DFT results

Pd6Au2Ag in C2/m, monoclinic, (001) surface, 7.9 Å thin film | r2SCAN meta-GGA | WF 4.71 eV
Pd2Cu7 in P-31m, trigonal, (11-20) surface, 6.8 Å thin film | HSE06 hybrid DFT (remark: doubtful) | WF 4.55 eV
ZrNbSn in I4/mmm, (100) surface, 8.0 Å film | r2SCAN meta-GGA | WF 4.15 eV
HfCrFeAl in F-43m, (110) surface, 6.5 Å film | DFT (PBEsol) | WF 4.43 eV
Mg3IrCu in Cmcm, orthorhombic, (010) surface, 16.4 Å thin film | r2SCAN+SOC | WF 2.97 eV
LaTi2Ga4, (100)-cut slab, ~14 Å thick, indexed on the ordered crystal's axes, outermost Ga replaced by In | r2SCAN meta-GGA | WF 4.14 eV
BaCuSi in P4/nmm, tetragonal, (100) surface, 10.4 Å thin film | DFT (PBEsol) | WF 2.84 eV
SrIrSi in P4/nmm, tetragonal, (100) surface, 8.2 Å thin film | DFT (PBEsol) | WF 3.18 eV
Sc4Ir2Rh in R-3m, rhombohedral, (0001) surface, 7.3 Å thin film | HSE06 hybrid DFT | WF 2.84 eV
hexagonal ZrO, (10-10) surface, 7.6 Å thin film | r2SCAN meta-GGA | WF 3.54 eV
BaAg3In, (100)-cut slab, ~8 Å thick, outermost Ag replaced by Zn | r2SCAN meta-GGA | WF 3.40 eV
Cu4Al3 in R3m, (11-20) surface, 6.8 Å film | r2SCAN meta-GGA | WF 4.36 eV
BaAg2Al in P63/mmc, hexagonal, (10-10) surface, 11.9 Å thin film | HSE06 hybrid DFT | WF 2.77 eV
Sc4RuCu2Ga in R-3m, rhombohedral, (10-10) surface, 6.6 Å thin film | r2SCAN meta-GGA | WF 3.48 eV
BaMgAu, (101) film, about 12 Å thick (on the ordered crystal's own axes), with Ge for the outermost Au | BEEF-vdW | WF 3.63 eV
La2Cu2O5 in Pbam, orthorhombic, (010) surface, 10.4 Å thin film | r2SCAN+D3(BJ) | WF 4.06 eV
KSrSb in P63/mmc, hexagonal, (10-10) surface, 10.0 Å thin film | r2SCAN meta-GGA (remark: doubtful) | WF 3.61 eV
PdAu2Cu2Zn2, (001)-cut slab, ~12 Å thick, indexed on the ordered crystal's axes, outermost Au replaced by In | SG4 | WF 4.16 eV
SrAu2Zn2 in I4/mmm, tetragonal, (100) surface, 8.4 Å thin film | DFT (PBEsol) | WF 3.74 eV
Ir2Rh in P-3m1, trigonal, (10-11) surface, 11.0 Å thin film | r2SCAN meta-GGA | WF 5.27 eV
TaNiSi in R-3m, rhombohedral, (11-20) surface, 7.7 Å thin film | DFT-LDA | WF 4.64 eV
Fe5Ga in C2/m, monoclinic, (010) surface, 8.0 Å thin film | HSE06 hybrid DFT | WF 4.58 eV
Sr2PdAg in P21/m, monoclinic, (010) surface, 4.6 Å thin film | TASK | WF 2.07 eV
InGaTe in P3m1, trigonal, (11-20) surface, 10.4 Å thin film | HSE12 (remark: doubtful: this k-mesh is coarse for a metal) | WF 3.85 eV